Simulation summary

formula, system, functional, remark, result
gas-phase reaction In(allyl)3 → In(allyl)2 + allyl, -, ωB97M-V//PBE0-D3(BJ), not checked against measurements, BDE_298 188.6 kJ/mol; Gibbs free energy change of the reaction at 298 K and 1 bar 135 kJ/mol; Gibbs free energy change of the reaction at 500 K and 1 bar 96 kJ/mol; Gibbs free energy change of the reaction at 700 K and 1 bar 57 kJ/mol
gas-phase reaction AsH2(iBu) → AsH2 + iBu, -, CCSD(T)//PBE0-D3(BJ), -, BDE_298 256.8 kJ/mol
gas-phase reaction Zr(NiPr2)(OMe)3 → Zr(OMe)3 + NiPr2, -, ωB97M(2)//PBE0-D3(BJ), not checked against measurements, BDE_298 356.6 kJ/mol
the gas-phase reaction SiMe(NH2)3 → SiMe(NH2)2 + NH2, -, PBE0-D3(BJ), not checked against measurements, BDE_298 447.3 kJ/mol; entropy change of the reaction at 298 K and 1 bar 182 J/(mol K)
gas-phase reaction Hf(nPr)Cl3 → HfCl3 + nPr, -, PBE0-D3(BJ), not checked against measurements, BDE_298 297.1 kJ/mol; entropy change of the reaction at 298 K and 1 bar 180 J/(mol K)
gas-phase reaction TiCl3(hmds) → TiCl3 + hmds, hmds: bis(trimethylsilyl)amido, PBE0-D3(BJ), not checked against measurements, BDE_298 355.3 kJ/mol; entropy change of the reaction at 298 K and 1 bar 216 J/(mol K)
gas-phase reaction BBr3(OH2) → BBr3 + H2O, -, ωB97M-V//PBE0-D3(BJ), this method missed its lab check, BDE_298 32.6 kJ/mol; Gibbs free energy change of the reaction at 298 K and 1 bar -7 kJ/mol; Gibbs free energy change of the reaction at 500 K and 1 bar -34 kJ/mol; Gibbs free energy change of the reaction at 700 K and 1 bar -61 kJ/mol
gas-phase reaction BH → B + H, -, ωB97M-V//PBE0-D3(BJ), not checked against measurements, BDE_298 347.3 kJ/mol; Gibbs free energy change of the reaction at 298 K and 1 bar 319 kJ/mol; Gibbs free energy change of the reaction at 500 K and 1 bar 298 kJ/mol; Gibbs free energy change of the reaction at 700 K and 1 bar 277 kJ/mol
gas-phase reaction WCl5(NMe2) → WCl4(NMe2) + Cl, -, CCSD(T)//PBE0-D3(BJ), -, BDE_298 215.8 kJ/mol
gas-phase reaction SnH3(NH2) → SnH3 + NH2, -, r2SCAN-D4//PBE0-D3(BJ), not checked against measurements, BDE_298 288.1 kJ/mol
gas-phase reaction Ge(nPr)Cl3 → GeCl3 + nPr, -, PBE0-D3(BJ), -, BDE_298 308.6 kJ/mol; entropy change of the reaction at 298 K and 1 bar 194 J/(mol K)
gas-phase reaction Sc(NiPr2)3 → Sc(NiPr2)2 + NiPr2, -, ωB97M(2)//PBE0-D3(BJ), not checked against measurements, BDE_298 383.5 kJ/mol
gas-phase reaction Zr(OMe)4(NMe3) → Zr(OMe)4 + NMe3, -, PBE0-D3(BJ), not checked against measurements, BDE_298 63.4 kJ/mol; entropy change of the reaction at 298 K and 1 bar 139 J/(mol K)
gas-phase reaction Ga(NH2) → Ga + NH2, -, PBE0-D3(BJ), not checked against measurements, BDE_298 350.0 kJ/mol; entropy change of the reaction at 298 K and 1 bar 112 J/(mol K)
gas-phase reaction Y(triaz)3 → Y(triaz)2 + triaz, "triaz: 1,3-diisopropyltriazenido", r2SCAN-D4//PBE0-D3(BJ), not checked against measurements; the functionals disagree widely, BDE_298 443.6 kJ/mol
gas-phase reaction SeH(OMe) → SeH + OMe, -, PBE0-D3(BJ), not checked against measurements, BDE_298 199.8 kJ/mol; entropy change of the reaction at 298 K and 1 bar 139 J/(mol K)
the gas-phase reaction BBr → B + Br, -, ωB97M(2)//PBE0-D3(BJ), not checked against measurements, BDE_298 426.7 kJ/mol
gas-phase reaction CaEt2 → CaEt + Et, -, PBE0-D3(BJ), not checked against measurements, BDE_298 167.7 kJ/mol; entropy change of the reaction at 298 K and 1 bar 159 J/(mol K)
gas-phase reaction GaEtCl2 → GaCl2 + Et, -, PBE0-D3(BJ), not checked against measurements, BDE_298 285.5 kJ/mol; entropy change of the reaction at 298 K and 1 bar 181 J/(mol K)
gas-phase reaction Ti(NMe2)3(acac) → Ti(NMe2)3 + acac, acac: acetylacetonato, ωB97M-V//PBE0-D3(BJ), "not checked against measurements; unsure, as CCSD(T) disagrees", BDE_298 414.4 kJ/mol; Gibbs free energy change of the reaction at 298 K and 1 bar 351 kJ/mol; Gibbs free energy change of the reaction at 500 K and 1 bar 306 kJ/mol; Gibbs free energy change of the reaction at 700 K and 1 bar 262 kJ/mol
the gas-phase reaction SnHEt3 → SnEt3 + H, -, ωB97M(2)//PBE0-D3(BJ), -, BDE_298 318.4 kJ/mol
gas-phase reaction MoI3 → MoI2 + I, -, r2SCAN-D4//PBE0-D3(BJ), -, BDE_298 255.9 kJ/mol
the gas-phase reaction B(CH2tBu)Cl2 → BCl2 + CH2tBu, -, ωB97M-V//PBE0-D3(BJ), not checked against measurements, BDE_298 438.1 kJ/mol; Gibbs free energy change of the reaction at 298 K and 1 bar 379 kJ/mol; Gibbs free energy change of the reaction at 500 K and 1 bar 337 kJ/mol; Gibbs free energy change of the reaction at 700 K and 1 bar 295 kJ/mol
the gas-phase reaction InCl2(OAc) → InCl2 + OAc, -, ωB97M-V//PBE0-D3(BJ), not checked against measurements, BDE_298 402.7 kJ/mol; Gibbs free energy change of the reaction at 298 K and 1 bar 347 kJ/mol; Gibbs free energy change of the reaction at 500 K and 1 bar 307 kJ/mol; Gibbs free energy change of the reaction at 700 K and 1 bar 268 kJ/mol
gas-phase reaction TaF5(NMe3) → TaF5 + NMe3, -, CCSD(T)//PBE0-D3(BJ), not checked against measurements, BDE_298 147.6 kJ/mol
the gas-phase reaction Ir(dmap)3 → Ir(dmap)2 + dmap, dmap: 1-dimethylamino-2-propoxo, ωB97M(2)//PBE0-D3(BJ), not checked against measurements; the functionals disagree widely, BDE_298 251.7 kJ/mol
gas-phase reaction Fe(thd)3 → Fe(thd)2 + thd, "thd: 2,2,6,6-tetramethyl-3,5-heptanedionato", ωB97M(2)//PBE0-D3(BJ), not checked against measurements; a ground state's spin is unsure, BDE_298 245.7 kJ/mol
the gas-phase reaction W(CO)5(PF3) → W(CO)4(PF3) + CO, -, r2SCAN-D4//PBE0-D3(BJ), this method missed its lab check, BDE_298 204.4 kJ/mol
gas-phase reaction Nb(NtBu)I3 → Nb(NtBu)I2 + I, -, ωB97M-V//PBE0-D3(BJ), "not checked against measurements; unsure, as CCSD(T) disagrees", BDE_298 283.4 kJ/mol; Gibbs free energy change of the reaction at 298 K and 1 bar 234 kJ/mol; Gibbs free energy change of the reaction at 500 K and 1 bar 199 kJ/mol; Gibbs free energy change of the reaction at 700 K and 1 bar 163 kJ/mol
gas-phase reaction SeMe(OiPr) → SeMe + OiPr, -, r2SCAN-D4//PBE0-D3(BJ), not checked against measurements, BDE_298 210.8 kJ/mol
gas-phase reaction GaCl3(NH3) → GaCl3 + NH3, -, ωB97M-V//PBE0-D3(BJ), this method missed its lab check, BDE_298 126.5 kJ/mol; Gibbs free energy change of the reaction at 298 K and 1 bar 86 kJ/mol; Gibbs free energy change of the reaction at 500 K and 1 bar 58 kJ/mol; Gibbs free energy change of the reaction at 700 K and 1 bar 30 kJ/mol
gas-phase reaction Ge2H6 → GeH2(GeH3) + H, -, ωB97M-V//PBE0-D3(BJ), -, BDE_298 341.4 kJ/mol; Gibbs free energy change of the reaction at 298 K and 1 bar 302 kJ/mol; Gibbs free energy change of the reaction at 500 K and 1 bar 274 kJ/mol; Gibbs free energy change of the reaction at 700 K and 1 bar 246 kJ/mol